Simulation summary

Gd2Fe2I (space group P-6m2), face: (0 0 1)
functional: r²SCAN, with faces that PET-OMat relaxed and DFT didn't
formation energy of a 5 nm nanoparticle (slabs relaxed with an MLIP only): -0.374 eV per atom

xenotime yttrium phosphate
functional: r²SCAN, with faces that PET-OMat relaxed and DFT didn't
formation energy of a 5 nm nanoparticle (slabs relaxed with an MLIP only): -3.219 eV per atom

U2O2TeS (space group P4mm)
functional: r²SCAN, with faces that PET-OMat relaxed and DFT didn't
formation energy of a 5 nm nanoparticle (slabs relaxed with an MLIP only): -2.528 eV per atom

double perovskite Ba2MgTeO6
functional: r²SCAN, with faces that PET-OMat relaxed and DFT didn't
formation energy of a 5 nm nanoparticle (slabs relaxed with an MLIP only): -2.418 eV per atom

CsCl-type ZrZn
functional: r²SCAN+rVV10, with faces that PET-OMat relaxed and DFT didn't
formation energy of a 5 nm nanoparticle (slabs relaxed with an MLIP only): -0.108 eV per atom

U2PtC2 (space group I4/mmm), face: (0 0 1)
functional: r²SCAN, with faces that PET-OMat relaxed and DFT didn't
formation energy of a 5 nm nanoparticle (slabs relaxed with an MLIP only): -0.312 eV per atom

YNbN2 (space group R-3m)
functional: r²SCAN, with faces that PET-OMat relaxed and DFT didn't
formation energy of a 5 nm nanoparticle (slabs relaxed with an MLIP only): -1.457 eV per atom

gadolinium tantalate (space group P2/c)
functional: r²SCAN, with faces that PET-OMat relaxed and DFT didn't
formation energy of a 5 nm nanoparticle (slabs relaxed with an MLIP only): -3.427 eV per atom